DFT results

Sr2HfPbO6 (Fm-3m, cubic) by DFT (PBE) (remark: doubtful) => hole mass (harmonic mean over directions) 1.286 m_e
RuCo3NiSi10 (Imm2, orthorhombic), +3% biaxial strain in (001), no Poisson relaxation by r2SCAN meta-GGA => mean distance to the nearest neighbour 2.348 Å, shortest distance from Co to its first shell of neighbours 2.330 Å, longest distance from Co to its first shell of neighbours 2.367 Å